Computed values

| compound | symmetry | case | theory | remark | result | experimental value |
|---|---|---|---|---|---|---|
| trigonal Hf2Zr2CN3 | #164 | - | SCAN | - | near-Fermi-level density of states (DOS, window half-width ≈ 0.4 eV) 0.247 states/eV per atom | - |
| Ge4H | - | atomically thin sheet, F substituted for the outermost H atoms | HSE06 hybrid DFT | - | calculated bandgap energy 0.70 eV | - |
| Mg3Zn2O5 | C2/m | (100) surface, 17.5 Å film | PBE+D3 | doubtful: it includes the strain energy of another functional's geometry | surface energy 2.93 J/m² | - |
| GeSi5N8 | I-4 | neutral Si vacancy (site 2 of 2), 28-atom cell | GGA-PBE | - | calculated largest energy gap near the Fermi level 2.297 eV; calculated energy of the lowest unoccupied state relative to the highest occupied state 0.000 eV | - |
| HfTaS3Se | P3m1 | neutral S vacancy (site 1 of 3), 24-atom cell | PBE+D3(BJ) | - | near-Fermi-level density of states (DOS, window half-width ≈ 0.4 eV) 0.344 states/eV per atom | - |
| Fe2SbAsS2 | P-1 | - | GGA-PBEsol | - | a-axis lattice constant 5.724 Å; b-axis length 5.827 Å; length of lattice vector c 5.832 Å; D_calc 6.889 g/cc; average nearest-neighbour interatomic distance 2.257 Å; minimum atomic pair distance r_min 2.162 Å | - |
| Cu | Fm-3m | (111) surface, 8.3 Å film | GGA-PBE | - | workfunction 4.77 eV | work function = 4.94 eV (fcc, single crystal, (111) face, photoemission) |
| rhombohedral CoPtSi4 | #166 | - | SevenNet-l3i5 (machine-learned potential) | - | bulk modulus B0 153 GPa | - |
| monoclinic W2MoS3Se3 | #8 | atomically thin sheet, 1 monolayer | r2SCAN+D3(BJ) | - | cleavage energy 0.43 J/m² | - |
| Hf3ZrS7Se | P1 | V substituting for Hf (site 2 of 3), 1 in 6 | PBE+D3(BJ) | doubtful | net spin magnetic moment per cell 1 μB; largest local spin magnetic moment μ_spin 1.054 μB | - |
| monoclinic NaLiGe2Si2N6 | #8 | - | HSE06@PBE | - | calculated largest energy gap near the Fermi level 4.738 eV; calculated energy of the lowest unoccupied state relative to the highest occupied state 4.738 eV | - |
| monoclinic ScBiSb2Te6 | #8 | atomically thin sheet, 1 monolayer | HSE06 hybrid DFT | - | calculated direct band gap 1.567 eV | - |
| Sn2GeSi | R3m | (11-20) surface, 4.3 Å film, hydrogen-capped | PET-OMAD-S (machine-learned potential) | - | excess energy per unit surface area vs. the bulk and free H2 molecules 0.345 J/m² | - |
| TiNb2MnP2 | Pmn21 | - | GGA-PBE | doubtful: it includes the strain energy of another functional's geometry | formation enthalpy -0.88 eV atom⁻¹ | - |
| CdZnCl4 | C2/m | sheet, 1 layer | DFT-LDA | - | conduction band minimum below the vacuum level 4.03 eV | - |
| hexagonal ThCu2H2 | #191 | - | DFT-LDA | - | near-Fermi-level density of states (DOS, window half-width ≈ 0.4 eV) 0.465 states/eV per atom | - |
| WC-type TaN | - | (11-20) surface, film thickness 13.2 Å | r2SCAN+rVV10 | - | workfunction 4.68 eV | TaN (phase not stated): work function = 4.3 eV (film, approximate, gate metal) |
| monoclinic Sb2SSeTe | #11 | atomically thin sheet, 2-layer stack | r2SCAN+rVV10 | - | hole effective mass mh* harmonically averaged over directions 0.757 m_0 | - |
| InGa3N4 | P63mc | neutral Ga-on-In antisite, 48-atom cell, from the pure elements | r2SCAN meta-GGA | - | defect formation energy -1.13 eV | - |
| orthorhombic TiNiSi | - | (100) surface, film thickness 12.3 Å | GGA-PBEsol | doubtful: it includes the strain energy of another functional's geometry | surface energy 3.08 J/m² | - |
| hexagonal LiAuSn | #194 | Cd replacing Au (Cd_Au), 8.33% Cd doping | AM05 | - | near-Fermi-level density of states (DOS, window half-width ≈ 0.4 eV) 0.267 states/eV per atom | - |
| tetragonal AlPO4 | #82 | (100) surface, film thickness 10.1 Å | GGA-PBE | - | VBM depth below vacuum 8.35 eV | - |
| orthorhombic TiMoSi2 | #31 | (100) surface, film thickness 4.0 Å | GGA-PBEsol | doubtful: it includes the strain energy of another functional's geometry | surface energy 2.17 J/m² | - |
| orthorhombic V2O5 | #59 | (010) surface, film thickness 11.6 Å | DFT-LDA | - | average nearest-neighbour interatomic distance 1.687 Å; slab thickness d between the centres of the outermost atoms 10.10 Å; minimum atomic pair distance r_min 1.587 Å | - |
| cubic WSBr | #216 | (001) surface, film thickness 15.1 Å | DFT-LDA | - | VBM depth below vacuum 4.85 eV | - |
| trigonal ZnSiN2 | #156 | (11-20) surface, film thickness 6.1 Å | r2SCAN meta-GGA | - | VBM depth below vacuum 5.48 eV | - |
| cubic Ag5W3 | #229 | - | DFT-LDA | - | near-Fermi-level density of states (DOS, window half-width ≈ 0.4 eV) 1.086 states/eV per atom | - |
| PtNi3Si4 | Pm | - | GGA-PBEsol | - | near-Fermi-level density of states (DOS, window half-width ≈ 0.4 eV) 0.272 states/eV per atom | - |
| rhombohedral B2AsSb | #160 | neutral B self-interstitial (B_i), relative to the pure elements, supercell of 28 atoms | SevenNet-0 (machine-learned potential) | - | defect formation energy 1.47 eV | - |
| monoclinic Fe2CoPt2MnNi2 | #12 | - | MACE-MPA-0 (machine-learned potential) | - | formation enthalpy -0.12 eV atom⁻¹ | - |
| beta-TaNO | P21/c | C substituting for N, 1 in 8 | GGA-PBEsol | - | net spin magnetic moment per cell 1 μB; largest local spin magnetic moment μ_spin 0.426 μB | - |
| hexagonal TaNbC2 | #187 | (11-20) surface, film thickness 3.7 Å | SevenNet-0 (machine-learned potential) | - | surface energy 2.16 J/m² | - |